DFT results

According to r²SCAN, Nb4 Ta1 Ti3 (Immm) has a magnetic moment of 0.34 μB/atom.
At the r²SCAN level, Ba1 In2 Sr3 (Pmc21) shows a magnetic moment of 0.00 μB/atom.
At the r²SCAN level, Mo2 Ni1 Pd8 (C2/m) shows a magnetic moment of 0.00 μB/atom.
According to r2SCAN+rVV10, Cl6 Na1 Pu1 Sc1 (P-31c) has a magnetic moment of 0.67 μB/atom.